Calculated properties

Formula; System; Method; Remark; E(substitutional H) − E(most stable H state there) [eV]
H diffusion along the Mo(110)/Ti(0001) coincidence interface; near-coincidence match 15:14, rotated through 0.4°, Ti layer strained in plane by 1.4% and -0.6%; RPBE; "the same calculation in r2SCAN missed its lab check; an idealized interface; a lower structure of the clean boundary exists"; 2.29